Calculated properties

Crystal  Space group  System  Theory  Remark  Result
CNb2S2  -  two-dimensional crystal  PBEsol+SOC  -  work function 5.60 eV
trigonal CCrHf2N2  P3m1, no. 156  -  DFT-PBEsol  -  formation energy -1.20 eV per atom
CuPt-ordered Ga0.5Al0.5As  -  (11-20)-oriented surface, 4.0 Å film  HSE06@PBE  -  electron affinity 3.43 eV
Sn3Si  P-4m2  neutral Li interstitial, 32-atom cell, Sn-rich  DFT-PBE  doubtful  formation energy -0.39 eV
rhombohedral ErSeTeTl  R3m, no. 160  (11-20)-oriented surface, 4.3 Å film  DFT-PBE  -  ionization potential 5.31 eV
monoclinic Ge3Ni2PdPtSi  Pm, no. 6  -  DFT-PBEsol  -  mean distance from Ge to its 6 nearest neighbours 2.480 Å; mean distance from Si to its 6 nearest neighbours 2.453 Å
Mg2CdZnO4  P4/mmm  N substituting for O (next to 2 Cd and 4 Mg), 1 in 16  DFT-r2SCAN  doubtful: the moment doesn't fit the electron count, so bands are partly filled on this k-mesh  net spin moment of the cell 0.630 μB; largest spin moment on one atom 0.265 μB
AuBe  P213  (001) surface, 7.0 Å film  PET-OMAD-S (machine-learned potential)  -  surface energy 1.28 J/m²